Compound & Symmetry & Method & Remark & Energy relative to the composition-weighted average of KF and LiF in their Fm-3m forms [meV atom⁻¹] \\
\hline
monoclinic potassium lithium fluoride KLi$_{5}$F$_{6}$ & C2/m & PBEsol+D3(BJ) & doubtful: the cell and its end members may not have kept one structure & 116.8 \\